{"formula": "La3InO6", "sg": "Cmc21", "case": "(110) surface", "xc": "r2SCAN+rVV10", "semilocal electron affinity [eV]": 1.99, "semilocal ionisation energy [eV]": 5.22}
{"formula": "TiLaTlO4", "sg": "P4/nmm, #129", "case": "(001) face", "xc": "r2SCAN+rVV10", "semilocal electron affinity [eV]": 2.05, "semilocal ionisation energy [eV]": 4.73}
{"formula": "alpha-cobalt metavanadate", "case": "(201) face", "xc": "r2SCAN+rVV10", "semilocal electron affinity [eV]": 6.16, "semilocal ionisation energy [eV]": 7.50}
{"formula": "Zn2CdTe3", "sg": "Cc, #9", "case": "(010) face", "xc": "r2SCAN+rVV10", "semilocal electron affinity [eV]": 3.85, "semilocal ionisation energy [eV]": 5.41}
{"formula": "CaNb2O6 (calcium metaniobate)", "sg": "Pm-3, #200", "case": "(111) face", "xc": "DFT (r2SCAN)", "remark": "about 2.3 eV less on a face of like energy; the crystal distorts in a learned potential", "semilocal electron affinity [eV]": 5.33, "semilocal ionisation energy [eV]": 7.65}
{"formula": "Si2ON2 (disilicon dinitride oxide)", "sg": "Cmc2_1, #36", "case": "(110) face", "xc": "DFT (r2SCAN)", "semilocal electron affinity [eV]": 1.49, "semilocal ionisation energy [eV]": 7.11}
{"formula": "SrZnO2", "sg": "Pnma", "case": "(101) surface", "xc": "DFT (r2SCAN)", "semilocal electron affinity [eV]": 1.68, "semilocal ionisation energy [eV]": 4.46}
{"formula": "Al2Te3 (aluminum telluride)", "sg": "Cc, #9", "case": "(010) face", "xc": "r2SCAN+rVV10", "semilocal electron affinity [eV]": 3.45, "semilocal ionisation energy [eV]": 5.22}
{"formula": "Cd3Te2S", "sg": "P3m1, #156", "case": "(11-20) face", "xc": "r2SCAN+rVV10", "semilocal electron affinity [eV]": 4.83, "semilocal ionisation energy [eV]": 5.38}
{"formula": "Be2HgS3", "sg": "Fdd2, #43", "case": "(010) face", "xc": "r2SCAN+rVV10", "semilocal electron affinity [eV]": 3.67, "semilocal ionisation energy [eV]": 6.28}
{"formula": "wurtzite lithium bromide", "case": "(10-10) face", "xc": "r2SCAN+rVV10", "semilocal electron affinity [eV]": 1.87, "semilocal ionisation energy [eV]": 7.46}
{"formula": "Ba2GeP2", "sg": "P2_1/c, #14", "case": "(11-1) face", "xc": "r2SCAN+rVV10", "remark": "about 0.4 eV more on a face of like energy", "semilocal electron affinity [eV]": 2.32, "semilocal ionisation energy [eV]": 2.99}
{"formula": "Nb9O25As", "sg": "C2, #5", "case": "(10-1) face", "xc": "r2SCAN+rVV10", "semilocal electron affinity [eV]": 4.92, "semilocal ionisation energy [eV]": 7.66}
{"formula": "Dy4Te3S4", "sg": "C2/m, #12", "case": "(11-1) face", "xc": "r2SCAN+rVV10", "remark": "4f levels left out", "semilocal electron affinity [eV]": 3.96, "semilocal ionisation energy [eV]": 5.62}
{"formula": "BeHg3Se4", "sg": "I-42m, #121", "case": "(001) face", "xc": "r2SCAN+rVV10", "semilocal electron affinity [eV]": 4.97, "semilocal ionisation energy [eV]": 5.34}
{"formula": "HgYKSe3", "sg": "Cmcm, #63", "case": "(010) face", "xc": "r2SCAN+rVV10", "semilocal electron affinity [eV]": 1.73, "semilocal ionisation energy [eV]": 3.43}